The point defect W(Mo) in Cr4MoNb in F-43m (substituted fraction x = 1/4) was studied in TPSS (remark: doubtful: it includes the strain energy of another functional's geometry), where its ΔE_sub equals -0.14 eV.